DFT results

formula  space group  theory  result
La4BiTe3  I4/mmm, #139  r2SCAN+rVV10  number of electrons in occupied 5d states per La atom 2.1; number of electrons in occupied 4f states per La atom 0.2; occupied La 4f band center relative to the Fermi level -1.93 eV; number of electrons in occupied 6s states per Bi atom 1.5; occupied Bi 6s band center relative to the Fermi level -11.02 eV; number of electrons in occupied 6p states per Bi atom 3.7
YbCoGa5  P4/mmm, #123  DFT (r2SCAN)  number of electrons in occupied 5d states per Yb atom 2.6; occupied Yb 5d band center relative to the Fermi level -3.62 eV; number of electrons in occupied 4f states per Yb atom 13.6; occupied Yb 4f band center relative to the Fermi level -0.54 eV; number of electrons in occupied 3d states per Co atom 8.0; occupied Co 3d band center relative to the Fermi level -1.69 eV
Ti4Pd5Cu  P4/mmm, #123  DFT (r2SCAN)  number of electrons in occupied 3d states per Ti atom 2.8; occupied Ti 3d band center relative to the Fermi level -2.19 eV; number of electrons in occupied 4d states per Pd atom 9.2; occupied Pd 4d band center relative to the Fermi level -3.94 eV; number of electrons in occupied 3d states per Cu atom 9.8; occupied Cu 3d band center relative to the Fermi level -2.74 eV
Sr2GaSi3  Pmm2, #25  DFT (r2SCAN)  number of electrons in occupied 4s states per Ga atom 1.1; occupied Ga 4s band center relative to the Fermi level -7.87 eV; number of electrons in occupied 4p states per Ga atom 2.7; occupied Ga 4p band center relative to the Fermi level -3.42 eV; number of electrons in occupied 3p states per Si atom 3.3; occupied Si 3p band center relative to the Fermi level -3.66 eV
Mn5O8  C2/m, #12  r2SCAN+U  number of electrons in occupied 3d states per Mn atom 4.9; centre of gravity of the occupied Mn 3d states with respect to the top of the valence band -3.91 eV; number of electrons in occupied 2p states per O atom 5.0; centre of gravity of the occupied O 2p states with respect to the top of the valence band -3.82 eV
KGaUBr6  P-31c, #163  r2SCAN+U  number of electrons in occupied 5f states per U atom 2.8; centre of gravity of the occupied U 5f states with respect to the top of the valence band -0.99 eV; number of electrons in occupied 4p states per Br atom 5.3; centre of gravity of the occupied Br 4p states with respect to the top of the valence band -2.15 eV
RhSF  P2_1/c, #14  DFT (r2SCAN)  number of electrons in occupied 4d states per Rh atom 7.7; centre of gravity of the occupied Rh 4d states with respect to the top of the valence band -2.63 eV; number of electrons in occupied 3p states per S atom 4.1; centre of gravity of the occupied S 3p states with respect to the top of the valence band -4.07 eV; number of electrons in occupied 2p states per F atom 5.6; centre of gravity of the occupied F 2p states with respect to the top of the valence band -5.27 eV
FeRh2Pt5  Fmmm, #69  DFT (r2SCAN)  number of electrons in occupied 3d states per Fe atom 6.4; occupied Fe 3d band center relative to the Fermi level -3.77 eV; number of electrons in occupied 4d states per Rh atom 8.2; occupied Rh 4d band center relative to the Fermi level -2.67 eV; number of electrons in occupied 5d states per Pt atom 8.9; occupied Pt 5d band center relative to the Fermi level -3.62 eV
Mg3CrRh4  P4/mmm  DFT (r2SCAN)  number of electrons in occupied 3d states per Cr atom 4.8; occupied Cr 3d band center relative to the Fermi level -2.01 eV; number of electrons in occupied 4d states per Rh atom 8.7; occupied Rh 4d band center relative to the Fermi level -2.19 eV
AlH5C6OCl2  P-1, #2  r2SCAN+rVV10  number of electrons in occupied 2p states per O atom 4.8; centre of gravity of the occupied O 2p states with respect to the top of the valence band -6.14 eV; number of electrons in occupied 3p states per Cl atom 5.5; centre of gravity of the occupied Cl 3p states with respect to the top of the valence band -2.99 eV
AcWO4Br  C2/m, #12  DFT (r2SCAN)  number of electrons in occupied 2p states per O atom 4.7; centre of gravity of the occupied O 2p states with respect to the top of the valence band -3.44 eV; number of electrons in occupied 4p states per Br atom 5.4; centre of gravity of the occupied Br 4p states with respect to the top of the valence band -0.97 eV
Mn5Pt6Ga  Immm  DFT (r2SCAN)  number of electrons in occupied 3d states per Mn atom 5.5; occupied Mn 3d band center relative to the Fermi level -3.17 eV; number of electrons in occupied 5d states per Pt atom 9.1; occupied Pt 5d band center relative to the Fermi level -3.68 eV; number of electrons in occupied 4s states per Ga atom 1.3; occupied Ga 4s band center relative to the Fermi level -7.50 eV